{"formula": "triclinic V2HgCdO6", "sg": "#1", "xc": "rev-vdW-DF2", "remark": "doubtful", "harmonic mean of the directional hole effective masses [m_0]": 0.537}
{"formula": "orthorhombic Ag4CoFeSc6", "sg": "#38", "xc": "SevenNet-0 (machine-learned potential)", "ΔEf [eV atom⁻¹]": -0.30}
{"formula": "tetragonal Mn4WNb5(110) surface", "sg": "#123", "case": "thickness t = 6.5 Å", "xc": "r²SCAN+rVV10", "magnetic moment per atom [μ_B/atom]": 0.70}
{"formula": "tetragonal Cu4Pt5Mo", "sg": "#123", "xc": "MACE-MPA-0 (machine-learned potential)", "average volume per atom [Å^3/atom]": 14.2}
{"formula": "Cs2LiAlCl6", "sg": "P-3m1", "xc": "r²SCAN", "ΔEf [eV atom⁻¹]": -2.13}
{"formula": "Sc3Rh2Ag", "sg": "P4/mmm", "case": "neutral Sc vacancy (13-fold site), 24-atom cell, from the pure elements", "xc": "r²SCAN+SOC", "remark": "doubtful", "defect formation enthalpy ΔHf [eV]": 2.59}
{"formula": "LaCuGa3", "sg": "I4mm", "case": "(100) surface, 4.2 Å film", "xc": "MACE-MPA-0 (machine-learned potential)", "surface energy σ [J/m2]": 0.96}
{"formula": "orthorhombic ZnSc3Mg(110) surface", "sg": "#63", "case": "thickness t = 9.1 Å", "xc": "EV93", "E_vac − EF [eV]": 2.99}